First-principles data

formula & symmetry & case & functional & computed band gap [eV] \\
\hline
MgZr$_{2}$Rh & P4mm, tetragonal & pressure: 1.5 GPa & hybrid DFT (HSE06) & 0.00 \\
RbLiTiF$_{6}$ & P312, trigonal & - & hybrid DFT (HSE06) & 7.28 \\
AlGaTe$_{3}$ & Cc, monoclinic & - & evGW0@r2SCAN & 1.43 \\
BaO2 & C2/m & on the lattice of SrO2 & BEEF-vdW & 2.33 \\